First-principles data

Calculations on InGa2AlSb4 [P3m1] with DFT (PBEsol) yield a formation energy of -0.1 eV/atom.

Calculations on Ag2ZnHfTe4 [I-4] with DFT (PBEsol) yield a formation energy of -0.3 eV/atom.

Calculations on cadmium germanium nitride [I-42d] with WC (remark: doubtful: it includes the strain energy of another functional's geometry) yield a formation energy of 0.0 eV/atom.

Calculations on CdMgSeTe [I212121] with DFT-LDA (remark: doubtful: it includes the strain energy of another functional's geometry) yield a formation energy of -0.7 eV/atom.

Calculations on Ru2CuAl [Pmmm] with DFT (r2SCAN) yield a formation energy of -0.1 eV/atom.

Calculations on LaGaO2S [P4mm] with rVV10 yield a formation energy of -2.4 eV/atom.

Calculations on RuCuAl [P4/nmm] with SevenNet-0 (machine-learned potential) yield a formation energy of -0.4 eV/atom.

With hybrid DFT (HSE06), we obtain for V3Ta2MoC6 [P4mm] a formation energy of -0.5 eV/atom.

With MS2, we obtain for KAg2YCl6 [R-3] (remark: doubtful: it includes the strain energy of another functional's geometry) a formation energy of -1.6 eV/atom.

Calculations on Zr3MoRu2Si3 [Amm2] with PET-OMat-S (machine-learned potential) yield a formation energy of -0.9 eV/atom.

With DFT (PBEsol), we obtain for Hf4AgCu [P4/mmm] a formation energy of -0.1 eV/atom.

With r²SCAN+rVV10, we obtain for PdAu5 [Cmmm] a formation energy of -0.1 eV/atom.

With DFT-LDA, we obtain for BaAsO3 [R3m] (remark: doubtful: it includes the strain energy of another functional's geometry) a formation energy of -2.2 eV/atom.

Calculations on YSn2N3 [P-3m1] with PET-OMat-S (machine-learned potential) yield a formation energy of -0.2 eV/atom.

With DFT-LDA, we obtain for SrCu2Ga [R-3m] (remark: doubtful: it includes the strain energy of another functional's geometry) a formation energy of -0.2 eV/atom.

Calculations on InGa2Sn [Fm-3m] with PET-OMAD-S (machine-learned potential) yield a formation energy of 0.0 eV/atom.

Calculations on magnesium molybdate [I41/amd] with hybrid DFT (HSE06) (remark: doubtful: it includes the strain energy of another functional's geometry) yield a formation energy of -2.2 eV/atom. In experiments on MgMoO4 (C2/m), the formation enthalpy is -1400.1 kJ/mol (298 K).

With DFT (r2SCAN), we obtain for Rb4CdP2 [R-3m] a formation energy of -0.4 eV/atom.

With optB88-vdW, we obtain for Au5Sn [R32] (remark: doubtful: it includes the strain energy of another functional's geometry) a formation energy of 0.0 eV/atom. Experimentally, it has a formation enthalpy of -34.8 kJ/mol (ζ′, hcp).

Calculations on Zn5CdTe6 [P31m] with rMS-RPBEl yield a formation energy of -0.4 eV/atom.

Calculations on Ca2La4Pd3Pt3 [I4/mmm] with r²SCAN+SOC (remark: doubtful: it includes the strain energy of another functional's geometry) yield a formation energy of -0.9 eV/atom.

With DFT (PBEsol), we obtain for HfNb5Pd2 [Immm] a formation energy of -0.1 eV/atom.

With DFT (PBEsol), we obtain for WTi3N4 [Pmm2] a formation energy of -1.4 eV/atom.

With rVV10, we obtain for Si5GeP6 [Cm] a formation energy of -0.1 eV/atom.

With DFT-LDA, we obtain for Rb4SSe [R-3m] (remark: doubtful: it includes the strain energy of another functional's geometry) a formation energy of -1.1 eV/atom.

Calculations on MgO2 [Pa-3] with DFT (PBEsol) yield a formation energy of -1.8 eV/atom. In the lab, it shows a formation enthalpy of -148.9 kcal/mol (298 K).

Calculations on HgBiP [P3m1] with DFT (r2SCAN) yield a formation energy of 0.1 eV/atom.

Calculations on Ti2RhPtAl2 [P-6m2] with MS-PBEl yield a formation energy of -0.9 eV/atom.

With rVV10, we obtain for SrScPd2Al [I-4m2] a formation energy of -0.7 eV/atom.

Calculations on WMo2S5Se [P3m1] with DFT (PBEsol) (remark: doubtful: it includes the strain energy of another functional's geometry) yield a formation energy of -1.0 eV/atom.

With DFT-LDA, we obtain for ZrTiAu [Imma] (remark: doubtful: it includes the strain energy of another functional's geometry) a formation energy of -0.4 eV/atom.

Calculations on Zr4PtAg [P4/mmm] with rMS-RPBEl yield a formation energy of -0.5 eV/atom.